* low-cristobalite SiO₂(101) (single-silanol coverage: 4.9 nm⁻²), band of the O-H stretch of weakly hydrogen-bonded OH bonded to Si (one mode per cell) at the reacting site after the step O-H* + HfCp(NMe2)3 → O-Hf(C5H5)(NMe2)2* + HNMe2, 1.6 nm² cell: GGA-PBEsol (remark: such values missed their lab check in r2SCAN+rVV10; the product may have lower forms) harmonic frequency 3555 1/cm
* reaction Al(acac)(CH3)2* → Al(CH3)2* + acac* on Mo(110), acac: acetylacetonate: harmonic transition-state theory on rev-vdW-DF2 (remark: this method missed its lab check on barriers) log10 of the forward rate coefficient in s⁻¹ at 200 °C 9.0, log10 of the forward rate coefficient in s⁻¹ at 300 °C 9.8, log10 of the forward rate coefficient in s⁻¹ at 400 °C 10.4, log10 of the reverse rate constant in s⁻¹ at 300 °C, per site at unit coverages 11.7, log10 of the probability of reaction per surface impingement from the gas at 300 °C 0.0
* acid hydrolysis of the Si–N bond in the silicon nitride cluster model Si(NH₂)₃-NH₂ by H₃O⁺ in aqueous solution, 3 further explicit waters, etchant at 1 mol/L, an alternative to the lowest path found, associative path: r2SCAN-D4/SMD//B3LYP-D4 (remark: this method missed its lab check; ωB97M-V's Si-N barriers are far below those from measured etch rates) overall free-energy barrier ΔG‡ (25 °C, largest climb from the reactants or any earlier minimum) 41.2 kJ/mol
* gas-phase reaction Bi(OtBu)3 → Bi(OtBu)2 + OtBu: ωB97M-V//PBE0-D3(BJ) (remark: not checked against measurements) bond dissociation energy at 298 K (as an enthalpy) 273.0 kJ/mol, Gibbs free energy change of the reaction at 298 K and 1 bar 213 kJ/mol, Gibbs free energy change of the reaction at 500 K and 1 bar 169 kJ/mol, Gibbs free energy change of the reaction at 700 K and 1 bar 126 kJ/mol
* wurtzite GaN [P63mc], Fe on Ga's site next to S on N's site, charge +1, C3v symmetry, local vibrational mode: the highest of 2, mainly a stretch of Fe-S, in a phonon gap: r²SCAN (remark: its lab check passed, but had no case like this) vibrational isotope shift Δν in the harmonic approximation with the defect's S changed from ³²S to ³⁴S -8.8 1/cm
* aqueous-phase Si(OH)₂F-OSiH₃, before any attack on the bond shown by the dash: ωB97M-V/SMD//B3LYP-D4 Wiberg bond index of the Si–O bond to the leaving group 0.75, charge of the central Si in Knizia's intrinsic atomic orbital scheme 2.03 e, IAO partial charge of the leaving oxygen atom -1.02 e, HOMO level -11.373 eV, LUMO energy (may be a diffuse state) 0.613 eV
* BHF₂* → BF₂* + H* on W(110): rev-vdW-DF2 B–H distance in the transition state, breaking bond 1.80 Å, magnitude of the imaginary frequency at the transition state in the rigid-slab approximation 479 1/cm, net atomic Bader charges summed over the adsorbate in the transition state -0.82 e, zero-point energy correction to the forward activation energy -0.10 eV
* amorphous multicomponent oxide with In, Ga and Zn cations in a mole ratio of 1:2:1, Zn atom (bonded to 4 O; 3.92 Å from the defect) at an O vacancy (charge +2; the missing O was bonded to 1 In and 2 Ga; nearest metals Ga at 2.1 Å, In at 2.4 Å, Ga at 2.5 Å, Ga at 3.2 Å and Ga at 3.4 Å): LAK on r2SCAN geometries (remark: such values missed their lab check; a learned potential made the glass) electric quadrupole interaction constant C_Q(⁶⁷Zn) -25.8 MHz
* rutile TiO2 with 2 Al for Ti and 1 O vacancy in 8 formula units, lowest arrangement found, (101) film clamped to the lattice of RuO2, space group P1, the ideal rutile cell's axes: r2SCAN+rVV10 (remark: this method missed its lab check; r2SCAN+rVV10 missed a lab check of how strain shifts anatase's soft mode; undoped rutile TiO2 comes out much too soft) soft phonon frequency for polarization along a 276 1/cm, frequency of the soft mode polarized along b 276 1/cm, frequency of the soft mode polarized along c 129 1/cm, a-axis soft-mode contribution normalized to the a-axis ionic dielectric constant 0.16, soft-mode share of the b-axis lattice permittivity 0.15, c-axis soft-mode contribution normalized to the c-axis ionic dielectric constant 0.18
* reaction Al(hfac)(CH3)* → Al(hfac)* + CH3* on Cu(111), hfac: hexafluoroacetylacetonate: RPBE//rev-vdW-DF2 (remark: this method puts whole depositions too far uphill) reaction energy at infinite separation of the adsorbed species 0.43 eV
* amorphous multicomponent oxide with In, Ga and Zn cations in a mole ratio of 5:1:6, O atom (bonded to 2 In and 2 Zn; 2.82 Å from the defect) at interstitial H (charge -1; as H on metal; nearest metals Zn at 1.7 Å, In at 2.0 Å, In at 2.8 Å, In at 3.0 Å and Zn at 3.1 Å): r²SCAN (remark: not checked against measurements; a learned potential made the glass; usually not the lowest form at this charge; without the cell's charged background, about 0.2 eV higher per unit of positive charge; with the core hole its sign may differ) initial-state ΔBE(O 1s) vs. the O mean in the defect-free film 0.24 eV, O 1s binding energy shift without final-state effects, relative to the same atom in the absence of the defect -0.04 eV
* the aqueous oxidation of the Si-Si bond of Si(SiH3)(NH2)(OH)-SiH3 (a cluster model of silicon with nitrogen) by HO2⁻, 3 further explicit waters, etchant at 1 mol/L, multistep oxidation: PBE0-D3(BJ)/SMD//B3LYP-D4 (remark: this method missed its lab check; the change with temperature is unreliable) base-10 logarithm of the per-bond Eyring rate in s⁻¹ at 80 °C and an etchant concentration of 1 mol L⁻¹ 7.5
* amorphous oxide of Ga and Zn in the atomic ratio 1:5, O atom (bonded to 1 Ga and 2 Zn at 1.78 to 1.95 Å), defect-free, quenched sample 1: HSE06 on r2SCAN geometries (remark: such values missed their lab check; a learned potential made the glass) electric quadrupole coupling constant C_Q of the O-17 nucleus 4.51 MHz
* m-ZrO₂, Ru_{Zr} center, net spin 0 μB at charge -2 and 1 μB at charge -3: HISS (remark: a lower electronic state was found; one charge is never the lowest (negative U); one vibration describes it poorly; from an extrapolated curve; such values missed their lab check) HR factor, q = -3, starting at the q = -2 geometry 84
* 4H-SiC [No. 186], Siᵢ center, in its lowest form at each charge: r²SCAN (remark: not checked against measurements) (2+/0) transition level above the valence band 1.91 eV, pressure coefficient of the (+2/0) transition level relative to the valence band maximum 11 meV/GPa, pressure coefficient of E_C − ε(+2/0) -9 meV/GPa
* amorphous HfO₂ with 6.7×10¹⁴ OH/cm², reaction OH* + FC6H4NH2 → C6H5FN* + H2O, 1.19 nm² cell: rev-vdW-DF2//r2SCAN+rVV10 (remark: not checked against measurements; one patch of a glass that a learned potential made) ΔE_rxn (separated reactants → adsorbed products) -0.19 eV, reaction energy including product desorption, relative to the separated reactants 0.65 eV, overall reaction energy, separated reactants to separated products (annealed surface) 0.34 eV, desorption energy E_des of the gas-phase product 0.84 eV
* gas-phase ion-pair formation e⁻ + CF3CH=CHF → CF3⁻ + CHF=CH⁺ (rearranged) + e⁻, parent molecule: (E)-1,3,3,3-tetrafluoropropene: r2SCAN-D4//ωB97X-D3(BJ) (remark: not checked against measurements) minimum energy thermochemically required for the reaction at 0 K 11.65 eV
* single Ir adatom on the fcc Ir (331) surface, ideal cut: GGA-PBEsol (remark: the same calculation in r2SCAN missed its lab check) diffusion barrier E_m along [1̄10] 1.17 eV, activation energy for diffusion parallel to [1̄10] (sum of formation and migration energies) 2.02 eV, E_m⊥, migration barrier perpendicular to the [1̄10] direction 1.74 eV, sum of the formation and migration energies for diffusion across [1̄10] 2.59 eV
* amorphous In-Ga-Zn oxide (In:Ga:Zn = 2:2:1), Zn atom (bonded to 3 O; 3.44 Å from the defect) at interstitial H (charge -1; as H on metal; nearest metals In at 1.8 Å, In at 2.1 Å, Ga at 3.3 Å, Zn at 3.4 Å and In at 3.6 Å): LAK on r2SCAN geometries (remark: such values missed their lab check; a learned potential made the glass; usually not the lowest form at this charge) electric quadrupole interaction constant C_Q(⁶⁷Zn) 39.0 MHz
* Si₂₂C₂₂O₃₃H₆₆ model of organosilicate glass (SiCOH) with a methyl-to-silicon ratio of 1, reaction Si-O + NH3 → Si-NH2 + H-O of one molecule with one Si-O bond, at one 1.62 Å bond picked as typical, with the attacked Si bonded to 3 O and 1 C, and the leaving O to 2 Si at an angle of 150° to the bond: transition-state theory on r2SCAN+rVV10 (remark: not checked against measurements; the glass is a bond-switching model; may be several orders of magnitude too high; no tunnelling or back reaction) base-10 logarithm of the unimolecular rate constant in s⁻¹ for reaction of the pre-reactive complex at 25 °C -16.2, decadic logarithm of the rate in s⁻¹, normalised per bond, with the dissolved molecules in equilibrium with 1 bar of gas at 25 °C -20.1
* H2NCH2CH2NH2-assisted aqueous reaction Si(NHSiH₃)₂(OH)-NHSiH₃ + H2O (Si–N cleavage, silicon nitride cluster model), 3 further explicit waters, etchant at 1 mol/L, associative path: r2SCAN-D4/SMD//B3LYP-D4 (remark: this method missed its lab check; the change with temperature is unreliable; ωB97M-V's Si-N barriers are far below those from measured etch rates) base-10 logarithm of the per-bond Eyring rate in s⁻¹ at 80 °C and an etchant concentration of 1 mol L⁻¹ 2.3
* InP, Sb_{In} center: HSE zero-phonon line for hole capture in charge state +1 0.85 eV, Franck–Condon shift for hole capture at charge +1 0.31 eV, mean phonon energy ħω for hole capture at q = +1 32 meV, HR factor S, lower limit (h⁺ capture, charge state +1) 9.8, classical barrier for nonradiative hole capture in charge state +1 0.24 eV, PL peak position for radiative hole capture by the +1 charge state 0.54 eV
* intermediate in the aqueous cleavage of the Si-H bond of Si(OH)3-H by HF2⁻, 3 further explicit waters, etchant at 1 mol/L, associative path; at this point: adduct: B3LYP-D4/C-PCM distance between the central Si and the leaving H 1.482 Å, silicon–fluorine distance in the new bond 1.761 Å, angle between the newly bound group and the leaving group at the reaction center 89 deg
* amorphous multicomponent oxide with In, Ga and Zn cations in a mole ratio of 3:1:2, Zn atom (bonded to 4 O; 2.91 Å from the defect) at an O vacancy (charge 0; the missing O was bonded to 1 In, 1 Ga and 2 Zn; nearest metals Ga at 1.7 Å, In at 1.9 Å, Zn at 2.4 Å, Zn at 2.9 Å and Zn at 2.9 Å): r²SCAN (remark: not checked against measurements; a learned potential made the glass; includes a lasting rearrangement of the glass; with the core hole its sign may differ) initial-state ΔBE(Zn 1s) vs. the Zn mean in the defect-free film -0.21 eV, Zn 1s binding energy shift without final-state effects, relative to the same atom in the absence of the defect -0.01 eV